| crystal | system | theory | density of electronic states g(E) within roughly 0.2 eV on either side of the Fermi level [states/eV per atom] | spin polarization near the Fermi level [%] | highest spin moment of any atom [μ_B] |
|---|---|---|---|---|---|
| MnSeTe | sheet, two layers, turned 180°, Se over Se | PBEsol | 0.485 | 14.23 | 3.095 |